half-Heusler HfIrBi, pair: Bi Hf by a learned potential → cost of the cheapest exchange of two atoms by a learned potential, in cells that it relaxed and DFT didn't 2.72 eV, height of the lowest other order in the smallest cells, or in any if it lies clearly below the crystal, by a learned potential, in cells that it relaxed and DFT didn't 143 meV per atom